Simulation summary

transition-state theory on PBEsol with r²SCAN+rVV10's prefactor gives a single Ga adatom on bare GaN(10-10) (remark: the same calculation in r2SCAN+rVV10 missed its lab check on barriers) a rate per path of hopping in the second easiest direction (25 °C) of 7.3e-05 s⁻¹, a rate per path of hopping in the second easiest direction (100 °C) of 0.17 s⁻¹, a rate per path of hopping in the second easiest direction (250 °C) of 1100 s⁻¹ and a rate per path of hopping in the second easiest direction (400 °C) of 150000 s⁻¹.
transition-state theory on RPBE with r²SCAN+rVV10's prefactor gives a single H adatom on W(110) (remark: the same calculation in r2SCAN+rVV10 missed its lab check on barriers) a rate per path of hopping in the second easiest direction (25 °C) of 2.6e+09 s⁻¹, a rate per path of hopping in the second easiest direction (100 °C) of 1.5e+10 s⁻¹, a rate per path of hopping in the second easiest direction (250 °C) of 1.1e+11 s⁻¹ and a rate per path of hopping in the second easiest direction (400 °C) of 3.4e+11 s⁻¹.